First-principles data

We ran LDA on Ge2Bi3SbTe8 (Cm) and found that its calculated band gap is 0.3 eV.